First-principles data

VASP (PBEsol, Makov-Payne) gives 3-fold coordinated V<sub>O</sub> with neighboring Nb and Sc in ZrO<sub>2</sub> for Δμ(O) = −4 eV a thermal trap depth of the first electron of 1.11 eV, a defect relaxation energy for the first captured electron of 0.842 eV, an E<sub>opt</sub> of the first trapped electron of 1.95 eV, a U parameter of the defect centre of 0.290 eV and a binding energy E<sub>b</sub> of 0.530 eV.
r²SCAN, against HSE06's band edges predicts that Ba on Cs's site in scheelite-type CsTcO4 (I41/a) has a donor energy level below the bottom of the conduction band of 1.52 eV and a depth of the deepest CTL from the closest band edge of 1.52 eV.